Computed values

Ge₆SeTe₅ in Cm, +1% biaxial strain in the (001) plane by DFT (r2SCAN) => hole effective mass (harmonic mean over directions) 0.222 m₀, E(ε) − E(0) 0.791 meV/atom, average in-plane normal stress (+ tensile, − compressive) 0.512 GPa
As₄S₃Te₃ in R3m by PBE+D3(BJ) (remark: doubtful: the gap is so narrow that the bands may be inverted) => hole effective mass (harmonic mean over directions) 0.184 m₀
ScGe₂SbS₅ in P3m1 by rev-vdW-DF2 => hole effective mass (harmonic mean over directions) 0.776 m₀
OsGa3 in P42/mnm by DFT (r2SCAN) => hole effective mass (harmonic mean over directions) 0.392 m₀
W₃MoS₂Se₆ in Pm, +4.5% uniaxial strain along [010] by GFN1-xTB (tight binding) => hole effective mass (harmonic mean over directions) 0.673 m₀, E(ε) − E(0) 17.26 meV/atom, applied uniaxial stress (σ > 0 for tension) 6.303 GPa
La4CuAlO8 in C2/m, +1.2% biaxial strain in the (010) plane by DFT (PBEsol) (remark: doubtful) => hole effective mass (harmonic mean over directions) 2.597 m₀
Ca₂HgB₂O₆ in R3̄m by DFT (r2SCAN) (remark: doubtful) => hole effective mass (harmonic mean over directions) 1.323 m₀
GeHf₃O₈ in Cmmm by DFT (r2SCAN) => hole effective mass (harmonic mean over directions) 2.026 m₀
cubic CdS in F4̄3m by DFT (PBE) => hole effective mass (harmonic mean over directions) 0.282 m₀ [expt.: CdS (phase not stated): hole mass = 0.8 m_e (weighted average)]
SnTi3N4Cl4 in Cmm2 by vdW-DF-cx (remark: doubtful) => hole effective mass (harmonic mean over directions) 0.546 m₀
Li₃TaNb₂O₉ in Cmmm by DFT-LDA (remark: doubtful) => hole effective mass (harmonic mean over directions) 1.576 m₀
Li₂Si₂O₅ in Ccc2 by DFT (PBE) (remark: doubtful) => hole effective mass (harmonic mean over directions) 3.865 m₀
Ba₂TiZrO₆ in P4/mmm, +1% uniaxial strain along [100] by PBEsol+U (remark: doubtful) => hole effective mass (harmonic mean over directions) 1.276 m₀
GeSi₂O₆ in C2, +1.6% biaxial strain in the (100) plane, other dimensions held by DFT (PBEsol) (remark: doubtful) => hole effective mass (harmonic mean over directions) 3.663 m₀
ScInGa₂O₆ in R3 by DFT (PBEsol) (remark: doubtful) => hole effective mass (harmonic mean over directions) 1.849 m₀
Pb₂OS in P4̄m2 by r2SCAN+rVV10 => hole effective mass (harmonic mean over directions) 0.692 m₀
norsethite BaMgC₂O₆ in R3̄m, +1.5% biaxial strain in the (10-10) plane by DFT (r2SCAN) => hole effective mass (harmonic mean over directions) 1.880 m₀
ZnMgFeH₆ in F4̄3m by mBJ (remark: doubtful) => hole effective mass (harmonic mean over directions) 8.359 m₀
Sr₂MgWO₆ in P4/mcc by DFT (PBEsol) (remark: doubtful) => hole effective mass (harmonic mean over directions) 1.369 m₀
Ca₂AsCl in P3m1 by GLLB-SC (remark: doubtful) => hole effective mass (harmonic mean over directions) 1.024 m₀
Mg₃O₂S in P3̄m1 by revTPSS => hole effective mass (harmonic mean over directions) 0.501 m₀
KScBiTaO6 in P4mm by DFT (PBE) => hole effective mass (harmonic mean over directions) 1.282 m₀
Ca₃SnI₈ in P3m1 by rev-vdW-DF2 => hole effective mass (harmonic mean over directions) 2.334 m₀
LaBrCl₂ in Pm by PBE+D3 (remark: doubtful) => hole effective mass (harmonic mean over directions) 1.192 m₀
T2-MgAl2C2 in P-3m1, +1.2% biaxial strain in the (0001) plane by DFT (PBEsol) => hole effective mass (harmonic mean over directions) 0.618 m₀, E(ε) − E(0) 4.007 meV/atom, average in-plane normal stress (+ tensile, − compressive) 4.635 GPa
SrAl₂ZrO₆ in I4̄2m by DFT-LDA => hole effective mass (harmonic mean over directions) 0.982 m₀
AlP in R-3m by DFT (PBE) (remark: doubtful) => hole effective mass (harmonic mean over directions) 0.317 m₀
YBiO₂Te in I4mm by DFT (PBE) => hole effective mass (harmonic mean over directions) 0.376 m₀
ZrSSe, sheet by DFT (PBEsol) => hole effective mass (harmonic mean over directions) 0.190 m₀
BaCaHfTiO6 in I-4, at 2.5 GPa by DFT-LDA => hole effective mass (harmonic mean over directions) 1.196 m₀
ZrSn₂S₆ in C2/m, -2.25% biaxial strain in the (001) plane by GLLB-SC => hole effective mass (harmonic mean over directions) 0.582 m₀
Ge4SSe2Te in Pm by optB88-vdW => hole effective mass (harmonic mean over directions) 0.787 m₀